DFT results

| compound | space group | case | method | electronic DOS in a window of about ±0.4 eV centered on the Fermi energy [states/eV per atom] |
|---|---|---|---|---|
| Ti3Se2 | I4/mmm | Cl_Se, 1 of 10 replaced | r²SCAN+D3(BJ) | 0.534 |
| Mg4RhPd2Ag | R-3m | neutral Ag_Pd, 32 atoms per supercell | revTPSS | 0.401 |
| Ta3W2N5 | P-6m2 | neutral Vac_N (site 2 of 3), 40 atoms per supercell | r2SCAN meta-GGA | 0.300 |
| LaYCd6 | P4/mmm | - | vdW-DF-cx | 0.392 |